The (010) facet of HfWO4 (No. 65) (film 14.0 angstroms in thickness) was studied in DFT-r2SCAN, where its work function equals 3.43 eV.